Ho3Cu3Sb4 in I-43d, at 600 K by r2SCAN → lattice heat conductivity 1.1 W m-1 K-1, isotopically pure κph 1.1 W m-1 K-1, κL at 100 nm grain size 0.87 W m-1 K-1, lattice thermal diffusivity αL 0.57 mm²/s, isochoric heat capacity Cv 1.91 MJ/(m³ K), heat-capacity-weighted relative anharmonic linewidth (% of phonon frequency) 3.0
BiAl2S4 in #126 by r2SCAN + spin-orbit coupling → S_undoped(900 K) 364 uV/K
zinc silicate-III, 2p3/2 core orbital of silicon by HSE06 → core-level-to-VBM binding energy difference 98.40 eV
epsilon-iron(III) oxide by r2SCAN+U and HSE06 → static εr 20.9 [expt.: Fe2O3 (haematite, R-3c): static permittivity 25]
NaSmTe2 in #166, holes by r2SCAN + spin-orbit coupling (remark: The undoped crystal's own electrons and holes change the coefficient by 10 μV/K or more up to 10¹⁸ per cm³ at 900 K, and the second set's often at heavier doping and lower temperature too. Those values hang on the gap, and on giving electrons and holes the same relaxation time. r2SCAN usually makes a gap too narrow. In the DFT code and without spin-orbit coupling, HSE06 gives these bands a gap of 1.72 eV) → thermoelectric power (TEP) at 300 K with doping of 1e+18 per cubic centimetre 413 uV/K, thermoelectric power (TEP) at 300 K with doping of 1e+19 per cubic centimetre 229 uV/K, thermoelectric power (TEP) at 300 K with doping of 1e+20 per cubic centimetre 111 uV/K, thermoelectric power (TEP) at 300 K with doping of 1e+21 per cubic centimetre 27 uV/K
LaZnSbO in #129, electrons as charge carriers by r2SCAN + spin-orbit coupling (remark: The undoped crystal's own electrons and holes change the coefficient by 10 μV/K or more up to 10¹⁹ per cm³ at 300 K, up to 10¹⁹ at 600 K and up to 10²⁰ at 900 K, and the second set's often at heavier doping and lower temperature too. Those values hang on the gap, and on giving electrons and holes the same relaxation time. r2SCAN can close a real gap. HSE06 gives these bands a gap of 0.36 eV) → highest power factor normalised by the relaxation time at 300 K 3.9 ×10¹⁰ W/(m K² s), highest power factor normalised by the relaxation time at 600 K 7.8 ×10¹⁰ W/(m K² s), highest power factor normalised by the relaxation time at 900 K 10 ×10¹⁰ W/(m K² s)
BaRu3O9 in #11 by r2SCAN → net spin moment 0.00 μB/atom
CaLaAsTe in #160 by r2SCAN+rVV10 → constant-volume specific heat (Cv, 298 K) 0.253 kJ/(kg K)
Gd3InO6 in R-3 by r2SCAN → ∂Pa/∂T at constant strain at 300 K 2.9 MPa/K, thermal pressure coefficient along the b axis at 300 K 2.9 MPa/K, c-axis thermal pressure coefficient at 300 K 2.5 MPa/K
tetragonal pentamolybdenum trisilicide in #140, at 600 kelvin by r2SCAN (remark: metallic, and in good metals electrons carry most of the heat; by r2SCAN, their part is 17 W/(m K) at 300 K; the lattice part leaves out scattering by electrons, so may be too high) → κL along a 7.0 W m-1 K-1, lattice thermal conductivity along the b axis 7.0 W m-1 K-1, phonon thermal conductivity parallel to c 8.8 W m-1 K-1
rhodium triphosphide in #204 by r2SCAN + spin-orbit coupling (remark: The undoped crystal's own electrons and holes change the coefficient by 10 μV/K or more up to 10²⁰ per cm³ at 300 K, up to 10²⁰ at 600 K and up to 10²⁰ at 900 K, and the second set's often at heavier doping and lower temperature too. Those values, of which some even have their sign reversed, hang on the overlap, and on giving electrons and holes the same relaxation time. r2SCAN can close a real gap. HSE06 gives these bands no gap) → 300 K conductivity-to-relaxation-time ratio (undoped) 15 ×10¹⁸ per Ω m s, 600 K conductivity-to-relaxation-time ratio (undoped) 17 ×10¹⁸ per Ω m s, 900 K conductivity-to-relaxation-time ratio (undoped) 20 ×10¹⁸ per Ω m s
pyrite-type MgSe2 in Pa-3, at 600 K by r2SCAN → median MFP of heat-carrying phonons 17 nm, κ-weighted median phonon speed 2.0 km s⁻¹, median relaxation time τ of the heat carriers 8.7 ps